Computed values

MgZn2SiO5 (P4/nmm)
functional: SevenNet-l3i5 (machine-learned potential)
E_form: -2.10 eV atom⁻¹

NiIr2Si6 (Immm, #71)
functional: GGA-PBEsol
E_form: -0.53 eV atom⁻¹

ordered Sc0.25Al0.5In0.25N (Cmmm, #65)
functional: optB88-vdW
E_form: -1.22 eV atom⁻¹

ordered Ge0.25Si0.75 (Imm2, #44)
functional: GGA-PBEsol
E_form: 0.02 eV atom⁻¹

HfSbCl (P3m1)
functional: PBE+D3(BJ)
E_form: -0.88 eV atom⁻¹

ordered Sn0.5Ge0.25Si0.25O2 (Pm, #6)
functional: SevenNet-0 (machine-learned potential)
E_form: -1.83 eV atom⁻¹

wurtzite AlN (P63mc)
functional: GGA-PBEsol
remark: doubtful: it includes the strain energy of another functional's geometry
E_form: -1.45 eV atom⁻¹
measured: formation enthalpy = -318 kJ/mol (hexagonal, 298.15 K)

rhombohedral silver antimony telluride
functional: GGA-PBE
E_form: -0.09 eV atom⁻¹
measured: AgSbTe2 (Fm-3m): formation enthalpy = -44.5 kJ/mol (298 K, EMF)

Pt4SeS7 (P3m1)
functional: PBE+D3(BJ)
remark: doubtful: it relaxed to a cell whose proportions differ from the given one's by over 8%
E_form: -0.45 eV atom⁻¹

ordered Ga0.5Al0.5Sb0.75As0.25 (Fmm2, #42)
functional: r2SCAN meta-GGA
remark: doubtful: it includes the strain energy of another functional's geometry
E_form: -0.31 eV atom⁻¹

2H-molybdenum ditelluride, atomically thin sheet, 1-layer
functional: DFT-LDA
E_form: -0.26 eV atom⁻¹

CoAlO3 (R-3)
functional: GGA-PBEsol
E_form: -2.00 eV atom⁻¹

BeZn2S3 (P3m1, #156)
functional: rSCAN
remark: doubtful: it includes the strain energy of another functional's geometry
E_form: -1.03 eV atom⁻¹

MgSnO2 (P21/m)
functional: GGA-PBEsol
E_form: -1.86 eV atom⁻¹

Li4AsP3Se8 (Cm, #8)
functional: revPBE
remark: doubtful: it includes the strain energy of another functional's geometry
E_form: -0.44 eV atom⁻¹

TaVO5 (P2/m, #10)
functional: GGA-PBE
remark: doubtful: it includes the strain energy of another functional's geometry
E_form: -2.53 eV atom⁻¹

Cd2SeS (Pmn21)
functional: GGA-PBEsol
E_form: -0.58 eV atom⁻¹

Hf3S3Te2Se (P31m), sheet, 1 layer
functional: PBE+D3(BJ)
E_form: -1.23 eV atom⁻¹

ordered IrPdGe0.5Si0.5 (P3m1, #156)
functional: PET-OMAD-S (machine-learned potential)
E_form: -0.38 eV atom⁻¹

GaAl2 (C2/m, #12)
functional: PET-OMAD-S (machine-learned potential)
E_form: 0.02 eV atom⁻¹

ReSSe (P-3m1), sheet, 1 layer
functional: PET-OMAD-S (machine-learned potential)
remark: doubtful: it includes the strain energy of another functional's geometry
E_form: -0.22 eV atom⁻¹

Li3N-type sodium nitride
functional: SevenNet-l3i5 (machine-learned potential)
E_form: 0.23 eV atom⁻¹

wolframite-type scandium niobate
functional: GGA-PBE
E_form: -3.08 eV atom⁻¹

Zr4Nb2C3N3 (Pm, #6)
functional: GGA-PBE
remark: doubtful: it includes the strain energy of another functional's geometry
E_form: -1.25 eV atom⁻¹

Rh3Ir (Pmm2, #25)
functional: GGA-PBE
E_form: 0.03 eV atom⁻¹

ordered Al0.75Ga0.25As (P-43m, #215)
functional: PBEsol+D3(BJ)
E_form: -0.36 eV atom⁻¹

TaWGe2Si2 (C2/m)
functional: GGA-PBEsol
remark: doubtful: it includes the strain energy of another functional's geometry
E_form: -0.28 eV atom⁻¹

FeCo2Pt3 (P4/mmm, #123)
functional: GGA-PBEsol
E_form: -0.11 eV atom⁻¹

ordered Mg0.5Zn0.5O (Cmmm, #65)
functional: r2SCAN meta-GGA
E_form: -2.22 eV atom⁻¹

Pb3Se2Te (C2/c, #15)
functional: r2SCAN meta-GGA
E_form: -0.61 eV atom⁻¹

Ca2Y2CAs2 (P-6m2, #187)
functional: r2SCAN meta-GGA
E_form: -0.83 eV atom⁻¹

chalcopyrite NaPN2
functional: DFT-LDA
remark: doubtful: it includes the strain energy of another functional's geometry
E_form: -0.97 eV atom⁻¹